Simulation summary

Compound	Symmetry	Case	Theory	Volume [Å3/atom]
PtNi₃Si₄	P2₁	+3% uniaxial strain parallel to [001]	MACE-MPA-0 (machine-learned potential)	13.1
NbWS₂Se₂	P-6m2	-	GFN1-xTB (tight binding)	17.4